First-principles data

1. gas-phase dissociative ionization e⁻ + ScCl2(NMe2) → ScCl(NMe2) + Cl⁺ + 2 e⁻: CCSD(T)//ωB97X-D3(BJ) (remark: not checked against measurements) reaction threshold energy from thermochemistry at 0 K 18.34 eV
2. gas-phase dissociative ionization e⁻ + NMe3 → NMe2⁺ (rearranged) + CH3 + 2 e⁻, parent molecule: trimethylamine: r²SCAN-D4//ωB97X-D3(BJ) reaction threshold energy from thermochemistry at 0 K 8.88 eV
3. gas-phase dissociative electron attachment e⁻ + Zr(NHtBu)(OMe)3 → Zr(OMe)3⁻ + NHtBu: B2GP-PLYP-D3(BJ)//ωB97X-D3(BJ) (remark: not checked against measurements) reaction threshold energy from thermochemistry at 0 K 3.78 eV
4. gas-phase DEA reaction MoCl5(NiPr2) + e⁻ → MoCl4(NiPr2)⁻ + Cl: r²SCAN-D4//ωB97X-D3(BJ) (remark: not checked against measurements) reaction threshold energy from thermochemistry at 0 K -1.82 eV
5. the gas-phase dissociative ionization e⁻ + Ge(SMe)4 → Ge(SMe)3 + SMe⁺ (rearranged) + 2 e⁻: B2GP-PLYP-D3(BJ)//ωB97X-D3(BJ) (remark: not checked against measurements) reaction threshold energy from thermochemistry at 0 K 11.04 eV
6. gas-phase dissociative ionization e⁻ + BPhCl2 → BPhCl + Cl⁺ + 2 e⁻: ωB97M-V//ωB97X-D3(BJ) (remark: not checked against measurements) reaction threshold energy from thermochemistry at 0 K 18.32 eV
7. dissociative electron ionisation of an isolated HfCl3(NCO) molecule into HfCl3⁺, neutral NCO and 2 outgoing electrons: CCSD(T)//ωB97X-D3(BJ) (remark: not checked against measurements) reaction threshold energy from thermochemistry at 0 K 13.25 eV
8. gas-phase dissociative ionization e⁻ + GeH2(NMe2) → GeH2 + NMe2⁺ (rearranged) + 2 e⁻: r²SCAN-D4//ωB97X-D3(BJ) (remark: not checked against measurements) reaction threshold energy from thermochemistry at 0 K 8.15 eV